r2SCAN+rVV10 run on Si30B8O72 model of borosilicate glass with four B for every 15 Si, reaction B-O + H2 → B-H + H-O of one molecule with one B-O bond, reacted state of one typical bond of 1.37 Å, first shell of 3 O around the attacked B and 1 B + 1 Si around the departing O, whose bond angle is 118° (remark: the glass is a bond-switching model; the attacked bond doesn't fully break) finished: partial charge of the attacked boron from Bader analysis = 2.27 e, leaving O Bader charge = -1.51 e, partial charge (Bader) on the attacking H of the molecule = -0.64 e, Bader effective charge of the H atom that undergoes transfer = 0.70 e